First-principles data

the ScV$_{4}$Ru$_{5}$ (110) surface in P4/mmm, No. 123 (film thickness 8.5 Å) was studied in DFT (r2SCAN), where its work function equals 4.5 eV.